Computed values

We ran HSE06 on r2SCAN geometries on an O atom (bonded to 1 In and 2 Zn at 1.87 to 2.05 Å) in amorphous InGaZnO4 of low density (4.75 g/cm³) (defect-free, quenched sample 2) (remark: such values missed their lab check; a learned potential made the glass) and found that its C_Q(¹⁷O) is 6.45 MHz.